crystal; space group; case; theory; remark; average nearest-neighbor distance [Å]; distance between the top and bottom atomic planes of the slab [Å]; shortest nearest-neighbor distance [Å]
WC-type chromium monocarbide; -; (112̄0)-oriented surface, 4.0 Å film; DFT-PBEsol; doubtful; 1.915; 2.462; 1.876
zinc-blende CdSe; F-43m; (110) surface, 4.3 Å film; DFT-r2SCAN; -; 2.580; 2.599; 2.580
TiNbC2; P4/mmm; (110) surface, 6.6 Å film; DFT-PBEsol; -; 2.132; 4.492; 2.072
zirconium monogermanide (ZrGe); Fm3̄m; (001)-oriented surface, 5.4 Å film; DFT-PBEsol; -; 2.736; 3.151; 2.736